Computed values

tungsten vanadium sulfide W₃VS₈ (Pmm2) by r2SCAN (remark: doubtful: it includes the strain energy of another functional's geometry) → formation energy -0.93 eV per atom